First-principles data

## Cs2P2SO5 (space group Imm2)
MACE-MPA-0+D3(BJ) (machine-learned potential) results
remark: doubtful: the cell and its end members may not have kept one structure
energy of mixing from CsPS3 and CsPO3 in the Immm structure: 45.37 meV/atom

## Cs2P2S5O (space group Imm2, orthorhombic)
r2SCAN+D3(BJ) results
remark: doubtful: it includes the strain energy of another functional's geometry
energy of mixing from CsPS3 and CsPO3 in the Immm structure: -1.186 meV/atom